Simulation summary

Q: What does r²SCAN on HSE06 geometries give for a B–O defect pair (B_C–O_i) in 4H-SiC (4H polytype, charge +2, spin 1/2, on the quasi-cubic site of C, about Cs symmetry, nucleus: C with 4 Si at 1.85 to 1.90 Å, 2.87 Å from the atom with the most spin, mean of 2 alike) (remark: in a test radical the isotropic part was over 25% off the all-electron value)?
A: The A_iso(¹³C) is 7.71 MHz and the ¹³C anisotropic hyperfine parameter b (A∥ = a + 2b) is 5.15 MHz.